HISS+SOC run on Cd2HgSSe2(100) surface [Cmc2_1, no. 36], thickness t = 12.8 Å finished: VBM depth below vacuum = 6.40 eV